{"formula": "NbBrCl3", "sg": "C2/m", "xc": "HSE06", "computed smallest valence-to-conduction band separation at the same k-point [eV]": 2.03, "bandgap calculated with spin–orbit coupling (SOC) [eV]": 1.98}
{"formula": "Fr2NbBr4Cl2", "sg": "I4/mmm", "xc": "r²SCAN+rVV10", "mean local plus induced spin moment per Nb atom [μB]": 1}
{"formula": "KYPdCl6", "sg": "P312", "xc": "HSE06", "computed energy gap [eV]": 2.75}
{"formula": "InIr3Te5", "sg": "P2/m", "xc": "r2SCAN", "band center ε_5s − E_F of occupied Te states [eV]": -12.59, "Te 5p electron count per atom (filled states)": 4.0, "band center ε_5p − E_F of occupied Te states [eV]": -4.53}
{"formula": "MnFe2(PO4)3", "sg": "C2/c", "xc": "r²SCAN+U", "formation energy relative to the convex hull [meV/atom]": 50, "mass density [g/cm3]": 3.50}
{"formula": "RaPuF6", "sg": "R-3m", "xc": "r²SCAN+U", "atomic volume [A^3/atom]": 28.4}
{"formula": "La3CuGa", "sg": "P21/m", "xc": "r2SCAN", "La 5d contribution to N(E_F) in states per eV per La atom": 0.92, "La 4f contribution to N(E_F) in states per eV per La atom": 0.11, "Cu 3d contribution to N(E_F) in states per eV per Cu atom": 0.11, "Ga 4s contribution to N(E_F) in states per eV per Ga atom": 0.025, "Ga 4p contribution to N(E_F) in states per eV per Ga atom": 0.39}
{"formula": "μ-Mo6Fe7", "xc": "r2SCAN", "average QTAIM charge of Mo [e]": 0.24, "average QTAIM charge of Fe [e]": -0.21}
{"formula": "ordered Zr0.5Ti0.5S2", "sg": "P2/m", "xc": "r²SCAN+SOC", "r2SCAN band gap with spin-orbit coupling [eV]": 0.51}
{"formula": "WIr2Pt", "sg": "Ama2", "xc": "r2SCAN", "intensity reflection coefficient at 450 nm [%]": 60, "intensity reflection coefficient at 550 nm [%]": 58, "intensity reflection coefficient at 633 nm [%]": 57, "intensity reflection coefficient at 650 nm [%]": 57}
{"formula": "Co2O(CO3)2", "sg": "C2", "xc": "r²SCAN+U", "maximum spin moment within an atomic sphere [μB]": 2.73, "mean spin splitting ⟨ΔE_s⟩ of the filled bands (topmost 1 eV) [eV]": 0.025, "mean spin splitting ⟨ΔE_s⟩ of the empty bands (lowest 1 eV) [eV]": 0.009, "energy of the most stable non-altermagnetic spin configuration with respect to the most stable altermagnetic one [meV per magnetic atom]": 0.7}
{"formula": "CsRbCdBr4", "sg": "Ama2", "xc": "r²SCAN+rVV10", "electron effective mass [m_0]": 0.48}